compound & theory & remark & r(Mo···O) of the scissile bond in the transition structure [Å] & imaginary frequency of the transition state (magnitude, rigid slab) [1/cm] & net Bader charge of the adsorbate at the transition state [e] & ZPE difference between transition state and initial state [eV] \\
\hline
MoOBr3* → MoBr3* + O* on Mo(321) & rev-vdW-DF2 & further bonds break past the saddle & 2.46 & 83 & -2.09 & -0.02 \\